trigonal AlInN3Sc (space group P3m1), substitutional Pb on the In site (Pb_In), 1-in-4 replacement by DFT-LDA (remark: doubtful: the moment doesn't fit the electron count, so bands are partly filled on this k-mesh) -> net μ_spin per cell 0.615 Bohr magnetons, maximum spin magnetic moment on a single atom 0.131 Bohr magnetons
O3-CrNaO2, substitutional S on the O site (S_O), 1-in-14 replacement by DFT (PBEsol) (remark: not the ground state) -> net μ_spin per cell 21 Bohr magnetons, maximum spin magnetic moment on a single atom 2.413 Bohr magnetons
MgO (space group I4/mmm), F substituting for O, under -1.2% of biaxial strain in the (001) plane, 1 in 16 by DFT (PBE) (remark: doubtful) -> net μ_spin per cell 0.338 Bohr magnetons, maximum spin magnetic moment on a single atom 0.006 Bohr magnetons
rhombohedral ordered In0.5Al0.5P0.5Sb0.5 (space group R3m), neutral In vacancy (V_In), 28-atom host supercell by r2SCAN+rVV10 (remark: doubtful: the moment doesn't fit the electron count, so bands are partly filled on this k-mesh) -> net μ_spin per cell 1.75 Bohr magnetons, maximum spin magnetic moment on a single atom 0.267 Bohr magnetons